DFT results

According to DFT (r2SCAN), the (110) surface plane of MnFe2Ge (manganese iron germanide) (space group No. 216) (7.9 Å thick) has a net spin moment of 2.22 μB per atom.
According to r²SCAN+rVV10, the V-Mo-W-Ni compound V8MoW3Ni4 (space group No. 139) has a density of states within about 0.4 eV of the Fermi energy of 1.139 states/eV per atom.
At the hybrid DFT (HSE06) level, La incorporated on the Sc sublattice (La_Sc) (14-fold site) in Sc-V-Ru compound Sc3VRu4 (space group No. 123) (on 1 of 12 sublattice sites) (remark: doubtful) shows an energy of substitution of 2.11 eV.
At the PBEsol+D3(BJ) level, Sr2MgBiP (strontium magnesium bismuth phosphide) (space group No. 36) (remark: doubtful: it includes the strain energy of another functional's geometry) shows an E_mix (ref. Sr2MgBi2 and Sr2MgP2, both Cmc21) of 7.175 meV atom⁻¹.
At the DFT (r2SCAN) level, a neutral vacancy on the Cd sublattice (VCd) (site 8 of 8) in ordered CdS0.125Se0.875 (space group No. 156) (pure-element reservoirs, 48-atom supercell) shows a formation energy E_f of 4.35 eV.
According to DFT (PBEsol), the hexagonal cobalt(II) sulfide(10-10) surface (8.6 Å thick) has a density of states within about 0.2 eV of the Fermi energy of 0.908 states/eV per atom.
At the hybrid DFT (HSE06) level, Y2GaTe (space group R-3m) shows a density of states within about 0.4 eV of the Fermi energy of 0.339 states/eV per atom.
At the DFT (PBEsol) level, a neutral Sb-on-Ti antisite (SbTi) in Sc2Ti2BiSb (scandium titanium bismuth antimonide) (space group No. 107) (pure-element reservoirs, 30-atom supercell) shows a formation energy E_f of 0.57 eV.
At the hybrid DFT (HSE06) level, MgZn5Se4Te2 (space group P31m) shows a computed smallest direct gap of 2.233 eV.
At the DFT (PBEsol) level, the Co-Pd-Al compound CoPd2Al3 (space group No. 123) shows a density of states within about 0.2 eV of the Fermi energy of 0.396 states/eV per atom, a spin polarization ratio near the Fermi energy of 15.12 %, a Voigt–Reuss–Hill shear modulus of 72.41 GPa, an isotropic Young's modulus in the Voigt–Reuss–Hill (VRH) scheme of 191.0 GPa, a c11 of 245.3 GPa and a c12 of 129.8 GPa.
At the DFT (r2SCAN) level, a neutral Si-on-Ge antisite (SiGe) (site 1 of 3) in Ge3Sn2SiN8 (space group No. 6) (cell size N_atoms = 28) shows an average displacement of first-nearest-neighbor atoms away from the defect site of -0.091 Å and a displacement d_max of the most displaced host atom of 0.133 Å.
According to LDA (VWN), the (11-20) surface plane of Nb-Cu compound NbCu2 (space group No. 191) (10.6 Å thick) has a density of states within about 0.2 eV of the Fermi energy of 0.778 states/eV per atom.